Simulation summary

- Na3Ce3GeS8 in R-3m: r2SCAN+rVV10 V$_{zz}$(Na) -0.08 ×10²¹ V/m², η$_{Q}$(Na) 0.08, absolute value of the nuclear quadrupole coupling constant of sodium 0.205 MHz, highest-frequency Na NQR line 0.103 MHz, V$_{zz}$(Ge) -1.51 ×10²¹ V/m², η$_{Q}$(Ge) 0.00
- tetragonal NaAcO$_{2}$ in No. 141: DFT (r2SCAN) ΔE(VB1–VB2) 0.00 eV